First-principles data

We ran DFT-r2SCAN on a (001) slab of CaNiIn2 (~8 Å thick, outermost In replaced by Cd) and found that its calculated band gap is 0.00 eV.
We ran DFT-r2SCAN on the VW8 (110) surface (space group I4/mmm, #139) (t_film = 19.9 Å) (remark: doubtful) and found that its density of states within about 0.2 eV of the Fermi level is 0.535 states/eV per atom.
When an ultrathin sheet of NbSe2IBr (space group P-1, #2) (layer count 1) is calculated with r2SCAN+rVV10, the energy of formation is -0.87 eV per atom.
We ran rVV10 on an ultrathin sheet of uranyl metaborate (space group C2/c, #15) (layer count 1) and found that its energy of formation is -2.76 eV per atom.